According to DFT-r2SCAN, Sr3In(BO3)3 (space group R-3) has a mass density of 4.67 g/cm³, an energy relative to competing phases of -17 meV atom⁻¹ and a cohesive energy of 6.11 eV atom⁻¹.